At the DFT-r2SCAN level, a freestanding sheet of SiP (biaxially strained in plane by +2%) shows a me* of 0.28 m0.
At the DFT-PBEsol level, InAl5As6 in P3m1 (+1.2% shear strain between [1-100] and [11-20]) (remark: doubtful) shows a me* of 0.32 m0.
According to revPBE, cubic ZrCaO₃ (same cell size and shape as SrZrO₃) has a me* of 0.55 m0.
According to DFT-PBEsol, Ta2Nb4S15 in Cm (remark: doubtful: the gap is so narrow that the bands may be inverted) has a me* of 0.58 m0.